DFT results

At the HSE06 level, SnMg14Te16 (Imm2, no. 44) shows a theoretical band gap of 1.40 eV.